First-principles data

According to r²SCAN+D3(BJ), GeTe2 in No. 14 (at p = 1.5 GPa) has a unit cell dimension a of 6.979 Å, a cell length b of 8.115 Å, a unit cell dimension c of 6.878 Å, a density ρ of 5.916 g/cm^3, a mean nearest-neighbour distance of 2.598 Å and a minimum first-shell distance around Ge of 2.595 Å. According to r²SCAN, AgGa3As2Se2 in P-4m2 (-1.2% biaxial strain in the (110) plane) has a strain-induced change in total energy of 1.901 meV per atom and an average in-plane stress (tensile positive) of -1.084 GPa. According to GAM, CaF2-type CoSi2 has a computed band gap of 0.00 eV. According to GGA-PBEsol, MnMoAl in No. 129 has a computed band gap of 0.00 eV. According to HSE, Sr5Bi2O2 in No. 123 has a cell volume per atom of 28.9 Å3/atom. According to MACE-MPA-0 (machine-learned potential), Cd2Hg3Te5 in No. 160 has a cell volume per atom of 36.9 Å3/atom. According to r²SCAN, Al2BNP2 in No. 8 has a formation energy per atom of -0.67 eV atom⁻¹. At the rVV10 level, Re4S5Se3 in No. 156 (keeping the W4S5Se3 lattice) (remark: without LO-TO splitting) shows an ω_max(Γ) of 346 1/cm.